First-principles data

According to r2SCAN-D4/SMD//B3LYP-D4, the aqueous cleavage of the Ga-P bond of Ga(OH)2(H2O)-PH2 (a cluster model of GaP) by OH⁻ (no further explicit waters, etchant at 1 mol/L, an alternative to the lowest path found, hydrolysis) (remark: this method missed its lab check; the metal has fewer neighbors than in many solids, so may react far more easily than its film; the metal may hold too few waters; with so few waters the separated reactants lie too high, so the etchant seems too reactive; ωB97M-V's barriers on metals are below measured ones) has a ΔG‡(25 °C, largest rise from reactants or any earlier minimum) of 111.9 kJ mol⁻¹. According to ωB97M-V/C-PCM//B3LYP-D4, the aqueous cleavage of the In-O bond of In(OH)2(H2O)-OSn(OH)3 (a cluster model of an oxide of In, Ga, Zn or Sn, such as IGZO or ITO) by water (3 further explicit waters, in pure water, hydrolysis) (remark: this method missed its lab check; the metal has fewer neighbors than in many solids, so may react far more easily than its film; the metal may hold too few waters; ωB97M-V's barriers on metals are below measured ones; forms with a further bridge, which can be much lower, were left out) has a ΔG‡(25 °C, largest rise from reactants or any earlier minimum) of 48.4 kJ mol⁻¹ and a log10 of the per-bond transition state theory rate in s⁻¹ at 25 °C in pure H2O of 4.3. At the ωB97M-V/SMD//B3LYP-D4 level, the SiH2(SiH2)3 + HF2⁻ reaction in water (Si-Si cleavage at SiH2-SiH2, ring cluster model of a-Si) (3 additional explicit H₂O, etchant at 1 mol L⁻¹, associative reaction path) (remark: this method missed its lab check) shows a ΔG‡(25 °C, largest rise from reactants or any earlier minimum) of 55.3 kJ mol⁻¹, a lg(k/s⁻¹) per bond from Eyring theory at 25 °C and c(etchant) = 1 mol/L of 3.1 and a base-10 logarithm of the second-order rate constant per bond in L/(mol·s) from the Eyring equation at 25 °C and infinite dilution of 3.1. According to r2SCAN-D4/SMD//B3LYP-D4, the aqueous cleavage of the Si-H bond of SiH(SiH3)2-H (a cluster model of silicon) by OH⁻ (2 further explicit waters, etchant at 1 mol/L, associative path) (remark: this method missed its lab check; rough, as its top isn't a saddle) has a ΔG‡(25 °C, largest rise from reactants or any earlier minimum) of 58.2 kJ mol⁻¹ and a lg(k/s⁻¹) per bond from Eyring theory at 25 °C and c(etchant) = 1 mol/L of 2.6.